Calculated properties

At the MACE-MPA-0 (machine-learned potential) level, Mg<sub>2</sub>ScIn<sub>3</sub> (Cmmm) shows a volume of 22.6 Å³/atom.
At the v2-sregTM level, Ni2InCuSn4 (P-3m1) shows a calculated band gap of 0.00 eV.
According to optPBE-vdW, LaYRh<sub>2</sub>In<sub>4</sub> (C2/m) (at 4.5 GPa) has a density of states within about 0.4 eV of the Fermi level of 0.526 states/eV per atom.
Measurements on unstrained Ni (fcc, Fm-3m) find a saturation moment per atom of 0.606 μB (0 K). According to TPSS, gamma-nickel (+1.5% [111] uniaxial strain) has a net moment of 0.65 μB/atom.
According to MACE-MPA-0 (machine-learned potential), AlB4Sb5 (Imm2) has a volume of 20.3 Å³/atom.
According to SevenNet-l3i5 (machine-learned potential), NaGaSbH (P63mc) (remark: without LO-TO splitting) has a top optical phonon of 1235 cm-1.
At the r²SCAN level, AgCuAl4 (C2/m) shows a volume of 15.4 Å³/atom.
At the WC level, NiAgCu<sub>2</sub> (P2/m) shows a density of states within about 0.2 eV of the Fermi level of 0.518 states/eV per atom and a mean Fermi velocity of 5.028 10⁵ m/s.
According to GGA-PBEsol, NbSbO<sub>5</sub> (P4/nmm) has a shear modulus (Hill average) of 39.65 GPa, a Young's modulus (Hill average) of 105.6 GPa, an elastic constant C11 of 171.7 GPa, an elastic constant C12 of 105.9 GPa and an elastic constant C13 of 64.27 GPa.
According to SevenNet-0 (machine-learned potential), La<sub>2</sub>Y<sub>2</sub>Ge<sub>2</sub>O (I4/mmm) (remark: without LO-TO splitting) has a top optical phonon of 209 cm-1.
According to SevenNet-l3i5 (machine-learned potential), SrAg<sub>2</sub>S<sub>2</sub> (C2/c) (remark: without LO-TO splitting) has a top optical phonon of 267 cm-1.
At the MACE-MPA-0 (machine-learned potential) level, Y<sub>2</sub>TiAg<sub>6</sub> (P6/mmm) shows a shear modulus (Hill average) of 28.31 GPa, a Young's modulus (Hill average) of 75.25 GPa, an elastic constant C11 of 134.5 GPa, an elastic constant C12 of 76.74 GPa, an elastic constant C13 of 42.52 GPa and an elastic constant C33 of 93.12 GPa.
According to HSE, CaCuAsF (P4/nmm) (+0.5% [100] uniaxial strain) has a density of states within about 0.2 eV of the Fermi level of 0.180 states/eV per atom, an energy relative to the unstrained cell of 0.108 meV/atom and a uniaxial stress, positive in tension of 0.282 GPa.
At the LDA+U level, Ag<sub>2</sub>Co<sub>2</sub>TeO<sub>6</sub> (C2/m) shows a largest spin moment on one atom of 2.617 μB.
At the PET-OMat-S (machine-learned potential) level, Sn2Si7C (R3m) (remark: without LO-TO splitting) shows a top optical phonon of 707 cm-1.
At the HSE level, Rb2SeI6 (Fm-3m) shows a density of 4.346 g/cm³, a mean distance to the nearest neighbour of 3.082 Å, a lattice constant a of 11.56 Å and a mean distance from the I site to its first shell of neighbours of 2.794 Å.
According to GGA-PBEsol, Ni<sub>2</sub>Cu<sub>3</sub>Au<sub>3</sub> (P2/m) has an energy of formation of 0.05 eV/atom.
At the B3LYP level, Ge<sub>4</sub>RuP<sub>4</sub> (P1) (-0.75% [100] uniaxial strain) shows a calculated band gap of 2.43 eV.
According to DFT-LDA, Mg<sub>2</sub>CdGeO<sub>4</sub> (Cm) (remark: doubtful: it includes the strain energy of another functional's geometry) has an energy of formation of -2.01 eV/atom.
According to GFN1-xTB (tight binding), Nb2MoS2Se4 (P3m1) (remark: doubtful: it relaxed to a cell whose proportions differ from the given one's by over 8%) has a volume of 18.2 Å³/atom.
According to r²SCAN, SrNiPb<sub>2</sub> (Cmcm) (at 4.5 GPa) has a density of states within about 0.2 eV of the Fermi level of 0.529 states/eV per atom.
At the HSE level, Ga<sub>2</sub>B<sub>2</sub>P<sub>3</sub>Sb (R3m) (biaxial ε<sub>∥</sub> = +4.5%, (0001) plane) shows a lattice constant a of 3.822 Å, a lattice constant c of 35.72 Å, a density of 4.144 g/cm³, a mean distance to the nearest neighbour of 2.148 Å, a shortest distance from Ga to its first shell of neighbours of 2.352 Å and a longest distance from Ga to its first shell of neighbours of 2.357 Å.
According to HSE, CrAs<sub>2</sub> (chromium diarsenide) (P6<sub>3</sub>/mmc) has a volume of 16.5 Å³/atom.
At the GFN1-xTB (tight binding) level, spinel zinc gallate (+1.6% [001] uniaxial strain) shows a volume of 11.7 Å³/atom.